Formula  Functional  Result
Ag(110)/MgWO4(110), coincidence cell 3  r2SCAN+rVV10  shortest distance across 2.39 Å; interface dipole -0.892 eV
Pm-3m LaZn(110) on Pnma Sr3SiO(100)  r2SCAN+rVV10  shortest distance across 3.12 Å; interface dipole 1.08 eV
PdGe(101)/SrCuAs(11-20)  r2SCAN+rVV10  shortest distance across 2.32 Å; interface dipole 1.35 eV
PdCoO2(0001)/In4Sn3O12(001)  r2SCAN+rVV10  shortest distance across 2.00 Å; interface dipole -0.615 eV
PtCoO2(11-20)/PbTe(100)  r2SCAN+rVV10  shortest distance across 2.43 Å; interface dipole 0.710 eV
Ti3B4(001)/Na2Te(111)  r2SCAN+rVV10  shortest distance across 3.00 Å; interface dipole 2.18 eV
DyH2(111)/GaSb(110)  r2SCAN+rVV10  shortest distance across 2.67 Å; interface dipole -1.31 eV
PtSi(011)/GeS2(001)  r2SCAN+rVV10  shortest distance across 2.08 Å; interface dipole -0.335 eV
P42/mnm MoO2(101) on Fd-3m MgAl2O4(111)  r2SCAN+rVV10  shortest distance across 1.73 Å; interface dipole 1.88 eV
P-6m2 WC(10-10) on F-43m CdSe(100)  r2SCAN+rVV10  shortest distance across 1.94 Å; interface dipole 0.982 eV
cubic C(110)/BaTe2(112)  r2SCAN+rVV10  shortest distance across 2.27 Å
LaPd3(111)/Ba4Ta2O9(0001)  r2SCAN+rVV10  shortest distance across 2.57 Å; interface dipole 3.18 eV
Pt(100)/KTaO3(100)  r2SCAN+rVV10  shortest distance across 2.07 Å; interface dipole 3.38 eV
tetragonal MoO2(101)/Ta2O5(100)  r2SCAN+rVV10  shortest distance across 2.07 Å; interface dipole -1.87 eV
BaNb7O9(001)/AlN(10-10)  r2SCAN+rVV10  shortest distance across 1.87 Å; interface dipole -1.06 eV
Zn(0001)/Sr2PdO3(001)  r2SCAN+rVV10  shortest distance across 2.19 Å; interface dipole 2.01 eV